## low-density amorphous InGaZnO$_4$ (5.53 g/cm³), O atom (bonded to 2 In and 1 Zn; 3.96 Å from the defect) at an O vacancy holding one H (charge -1; as H on metal; the missing O was bonded to 3 In and 1 Zn; nearest metals In at 1.7 Å, Zn at 2.0 Å, In at 2.5 Å, In at 2.7 Å and In at 2.8 Å)
HSE06 on r2SCAN geometries results
remark: such values missed their lab check; a learned potential made the glass; it may ionize in a larger cell; metals trap two of the electrons, and in HSE06 such forms are almost never as stable as charge +1
quadrupole coupling C_Q of ¹⁷O: 5.30 MHz

## amorphous InZnO_x (In/Zn = 5/1), O atom (bonded to 1 In and 2 Zn; 3.09 Å from the defect) at an O vacancy holding one H (charge +1; as H on metal; the missing O was bonded to 1 In and 2 Zn; nearest metals In at 1.8 Å, Zn at 2.1 Å, Zn at 2.7 Å, In at 3.6 Å and In at 3.6 Å)
LAK on r2SCAN geometries results
remark: such values missed their lab check; a learned potential made the glass
quadrupole coupling C_Q of ¹⁷O: 3.15 MHz

## amorphous oxide with a metal composition of In:Ga:Zn = 4:2:3, O atom (bonded to 3 In and 1 Ga; to 2 In and 1 Ga without the defect; 2.43 Å from the defect) at interstitial H (charge -1; as H on metal; nearest metals In at 1.9 Å, Ga at 2.0 Å, Ga at 2.1 Å, Ga at 2.8 Å and Zn at 3.4 Å)
LAK on r2SCAN geometries results
remark: such values missed their lab check; a learned potential made the glass; usually not the lowest form at this charge
quadrupole coupling C_Q of ¹⁷O: -4.30 MHz